First-principles data

| crystal | system | theory | remark | ¹⁷O quadrupolar coupling constant C_Q [MHz] |
|---|---|---|---|---|
| underdense amorphous InGaZnO₄ of density 5.24 g/cm³ | O atom (bonded to 1 Ga and 3 Zn; to 1 Ga and 2 Zn without the defect; 3.07 Å from the defect) at an O vacancy holding one H (charge +1; as H on metal; the missing O was bonded to 2 In and 2 Zn; nearest metals Zn at 1.7 Å, In at 2.3 Å, Zn at 2.4 Å, In at 2.8 Å and Zn at 4.3 Å) | LAK on r2SCAN geometries | such values missed their lab check; a learned potential made the glass; includes a lasting rearrangement of the glass | -1.57 |